BEEF-vdW gives AuInO2 (R-3m) a calculated VBM–CBM gap of 0.00 eV.